According to hybrid DFT (HSE06), polar orthorhombic (Pca21) ZrO2 with La on 6.25% of the cation sites and Cl on 3.12% of the anion sites (stress-free, one quasi-random Zr30La2O62Cl2 cell, single domain, axis 1 the long one and 3 along the polarization as counted from fluorite) (remark: not checked against measurements) has a piezoelectric stress constant e33 of -1.74 C/m², a piezoelectric stress constant e31 of -2.24 C/m², a piezoelectric stress constant e32 of -1.86 C/m², a piezoelectric stress constant e15 of -0.36 C/m² and a piezoelectric stress constant e24 of 0.56 C/m².